Calculated properties

Formula & Space group & Case & Functional & Remark & Result & observed \\
\hline
V$_6$GePb & Pm-3, #200 & at 6 GPa & DFT-LDA & - & reflectance at 589 nm 57.45 %; refractive index at 589 nm 3.476; extinction coefficient at 589 nm 3.555; refractive index at 193 nm 2.056; extinction coefficient at 193 nm 2.446 & - \\
Ni$_4$PtFeMn$_4$ & P4mm, #99 & +1.6% biaxial strain in the (001) plane & PBEsol+SOC & - & magnetic moment 1.92 μB/atom & - \\
ScWN3 & R3c & - & PET-OMat-S (machine-learned potential) & - & volume 11.7 Å³/atom & - \\
K$_5$H$_4$Br & R-3m, #166 & - & DD-r²SCANH & - & calculated smallest direct gap 6.291 eV; median energy of the optical transitions 10.51 eV & - \\
Pt2Zn & Fd-3m & - & DFT-LDA & - & density of states within about 0.2 eV of the Fermi level 1.017 states/eV per atom & - \\
RhIrMn$_3$Se$_8$ & Cm, #8 & at 1 GPa & HSE12s & not the ground state & largest spin moment on one atom 4.529 μB & - \\
TaAs & Fm-3m, #225 & - & HSE & - & calculated band gap 0.00 eV & - \\
CS$_2$ & P4$_2$/mnm, #136 & at 1.5 GPa & rVV10 & - & calculated band gap 2.17 eV & - \\
Al$_4$CO$_4$ & Cmc2$_1$, #36 & +2.25% shear strain between [010] and [100] & r²SCAN & - & median energy of the optical transitions 9.774 eV; energy relative to the unstrained cell 1.262 meV/atom; shear stress 1.499 GPa & - \\
Zr$_2$Hf$_2$S$_5$Se$_3$ & Pm, #6 & - & DFT-LDA & - & electron effective mass 0.42 m_e & - \\
C$_{11}$H$_7$AuIN & P-1, #2 & at 4 GPa & HSE06+D3(BJ) & - & calculated smallest direct gap 3.034 eV & - \\
Al$_2$PtRh & P4/mmm, #123 & - & GGA-PBEsol & - & elastic constant C13 177.3 GPa; elastic constant C33 266.1 GPa; elastic constant C44 104.5 GPa; Poisson's ratio (Hill average) 0.315; longitudinal speed of sound in a polycrystal 5.549 km/s; transverse speed of sound in a polycrystal 2.886 km/s & - \\
PtMoTiSi$_3$ & Amm2, #38 & - & vdW-DF3-opt1 & doubtful: it includes the strain energy of another functional's geometry & formation energy -0.40 eV/atom & - \\
IrKSe$_2$ & P-3m1, #164 & - & r²SCAN & - & elastic Debye temperature 266.1 K & - \\
Zn$_4$S$_2$SeTe & Aem2, #39 & - & r²SCAN & - & volume 22.4 Å³/atom & - \\
Ag$_6$TiY$_2$ & P6/mmm, #191 & - & HSE & - & density of states within about 0.2 eV of the Fermi level 0.715 states/eV per atom & - \\
Al$_2$Ga$_5$Sb$_7$ & I-4m2, #119 & - & LAK & - & hole mass (harmonic mean over directions) 0.122 m_e & - \\
Ga$_2$Mn$_3$Si & Cmmm, #65 & - & r²SCAN+rVV10 & - & calculated band gap 0.00 eV & - \\
CuCo$_5$ & P-6m2, #187 & - & GGA-PBEsol & - & volume 10.5 Å³/atom & - \\
AgPO$_3$ & R-3, #148 & - & PET-OMat-S (machine-learned potential) & - & bulk modulus 120 GPa & - \\
ScIn3AlN5 & R3m & - & HISS & - & calculated band gap 2.20 eV & - \\
anti-ThCr2Si2-type BiDy$_2$O$_2$ & - & - & GGA-PBEsol & - & lattice constant a 3.839 Å; lattice constant c 13.42 Å; density 9.498 g/cm³; mean distance to the nearest neighbour 2.475 Å; shortest distance from Dy to its first shell of neighbours 2.211 Å; longest distance from Dy to its first shell of neighbours 2.211 Å & a = 3.882, c = 13.273 Å (ThCr2Si2 type, polycrystal, nominal O amount 1.3, powder XRD Rietveld) \\
YNi2B2 & Fddd & +2% uniaxial strain along [001] & r²SCAN+SOC & - & density of states within about 0.2 eV of the Fermi level 0.554 states/eV per atom & - \\
BiCaF$_6$ & C2/m, #12 & - & DFT-LDA & - & calculated band gap 0.00 eV & - \\
Au$_2$MgSiS$_2$Se$_2$ & C2, #5 & - & HSE & doubtful: it relaxed to a cell whose proportions differ from the given one's by over 8% & volume 24.9 Å³/atom & - \\
Pt$_2$Co$_2$Hf$_3$Si$_5$ & Pmm2, #25 & - & GGA-PBEsol & - & formation energy -0.75 eV/atom & - \\
AlIn$_4$N$_4$As & I-4m2, #119 & - & HSE & - & density of states within about 0.2 eV of the Fermi level 0.079 states/eV per atom & - \\
BiSbTe$_2$Se$_2$ & Cm, #8 & - & SCAN0 & - & calculated band gap 1.47 eV & - \\
GeSe$_2$ & R-3m, #166 & on the lattice of HfSe2 & r²SCAN-L & - & density of states within about 0.2 eV of the Fermi level 0.308 states/eV per atom; mean Fermi velocity 2.259 10⁵ m/s & - \\
Pt4NiCu3 & P4/mmm & +1.5% uniaxial strain along [100] & GGA-PBEsol & - & lattice constant c 7.061 Å; density 16.18 g/cm³; mean distance to the nearest neighbour 2.599 Å; shortest distance from Ni to its first shell of neighbours 2.591 Å; longest distance from Ni to its first shell of neighbours 2.735 Å; mean transverse strain -0.601 % & - \\
MgAs$_4$O$_8$ & P-1, #2 & - & rev-vdW-DF2 & - & formation energy -1.42 eV/atom & - \\
LuNiSi & I41md & - & OFR2 & - & density of states within about 0.2 eV of the Fermi level 0.621 states/eV per atom & - \\